Q: What does r2SCAN+rVV10 give for pseudomorphic Mo on Ta(100) (2 monolayers)?
A: The electron work function is 3.91 eV, the min. distance, first deposited layer to substrate tantalum atoms is 2.85 Å, the net atomic charge from Bader analysis, per first-layer atom is -0.20 e, the abs(ms) per atom in the topmost layer, Hirshfeld partitioning is 0.90 Bohr magnetons and the first moment of the top layer's d-projected DOS relative to EF is -0.05 eV.

Q: What does LAK ΔSCF on r2SCAN geometries give for a Ga atom (with a share of the trapped electrons; neighbours O at 1.84, 1.91 and 1.91 Å; nearest metal In at 2.67 Å; 1.42 Å from the defect) at an O vacancy (charge 0; the missing O was bonded to 1 In, 1 Ga and 1 Zn; nearest metals In at 1.4 Å, Ga at 1.4 Å, Zn at 2.6 Å, Zn at 3.4 Å and Zn at 3.5 Å) in low-density a-InGaZnO4 model with ρ = 5.24 g·cm⁻³ (remark: not checked against measurements; a learned potential made the glass)?
A: The Ga 2p XPS binding energy shift vs. the mean over Ga atoms in the defect-free film is 0.02 eV.

Task: estimate the PBE0-D3(BJ)//ωB97X-D3(BJ) result for the gas-phase dissociative electron attachment e⁻ + GaFCl → GaCl + F⁻ (remark: not checked against measurements).
Answer: thermochemical threshold at 0 K -0.17 eV

Task: estimate the r2SCAN-D4//ωB97X-D3(BJ) result for the reactant complex of the gas-phase ligand exchange MoOCl3 + SiH2I2 → MoOCl2I + SiH2ClI (doublet) (remark: not checked against measurements).
Answer: enthalpy at 298 K with respect to the infinitely separated reactants -26.9 kJ/mol

Q: What does HSE06 on r2SCAN geometries give for an O atom (neighbours Ga at 1.86 Å (which has 5 O), Ga at 1.90 Å (4 O), Ga at 1.95 Å (4 O); 2.54 Å from the defect) at interstitial H (charge 0; as H on metal; nearest metals Ga at 1.8 Å, Ga at 2.3 Å, Ga at 2.7 Å, Ga at 3.0 Å and Ga at 3.0 Å) in amorphous Ga2O3 (remark: a learned potential made the glass; this form is never the stable one in HSE06)?
A: The contact hyperfine parameter for O-17 is -38.2 MHz, the ¹⁷O hyperfine coupling Axx (smallest-magnitude principal value) is -30.6 MHz, the ¹⁷O hyperfine principal value (intermediate in magnitude) is -30.7 MHz and the ¹⁷O hyperfine coupling Azz (largest-magnitude principal value) is -53.4 MHz.

Task: estimate the r2SCAN meta-GGA result for the antiphase domain boundary on (110) in GaNi [No. 221] (with a shift of 1/2[1-11], after sliding sideways from the ideal structure) (remark: rough).
Answer: expansion normal to the fault plane 0.10 Å

Task: estimate the HSE06 + transition-state theory with a kT/h prefactor result for oxygen vacancy near the a-ZrO2/a-Al2O3 interface (0.1 Å into the amorphous Al2O3 from interface 1, total charge +1, reaction: H in the O vacancy → the vacancy + H on a nearby anion) (remark: one path at one site in one model; an end point may not be fully relaxed; the reactants have a lower arrangement; not checked against measurements).
Answer: log10(kf/s⁻¹) with zero-point energy correction at 125 °C -11.9 and log10(kf/s⁻¹) with zero-point energy correction at 400 °C -1.5

Task: estimate the HSE06-D3(BJ)//r2SCAN+rVV10 result for the reaction O-H* + SiH(NMe2)3 → O-SiH(NMe2)2* + HNMe2 (SiH(NMe2)3 = tris(dimethylamino)silane) on amorphous SiO2 with 4.1 OH/nm² (1.45 nm² cell) (remark: r2SCAN+rVV10 missed its lab check on barriers; one patch of a glass that a learned potential made; the slab has a lower form).
Answer: reaction barrier from the adsorbed state 0.72 eV and energy of the transition state with respect to the separated reactants -0.62 eV